First-principles data

OFR2 predicts that HfBaP2 in R-3m, #166 has a DOS within ~0.2 eV of EF of 0.159 states/eV per atom and a mean Fermi speed of 5.148 10⁵ m/s.
DFT-PBEsol gives Ir7Zn in Fm-3m a polycrystalline longitudinal elastic wave velocity vl of 5.305 km/s, a shear sound speed (polycrystalline) of 2.943 km/s and a Debye temperature derived from elastic moduli of 405.3 K.
DFT-HSE06 predicts that In2ScAg3Se6 in C2/m, #12 has a volume of 27.7 Å3/atom.
AM05 predicts that SnLaZn in I4/mmm, #139 (remark: doubtful: the average over energy may be far from the value at the Fermi level itself, and can even change the other way) has a DOS within ~0.2 eV of EF of 0.489 states/eV per atom.
DFT-PBEsol predicts that Mo2Ta in Cmcm, #63 has a volume of 16.0 Å3/atom.
vdW-DF2 predicts that SrLaPSe in R3m (+1.6% biaxial strain in the (0001) plane) has a volume of 32.1 Å3/atom.
PET-OMat-S+D3(BJ) (machine-learned potential) gives Zr2PbGeS6Se2 in Cm an incompressibility of 28 GPa.
DFT-PBEsol gives Sr3FeO in Pm-3m a volume of 25.7 Å3/atom.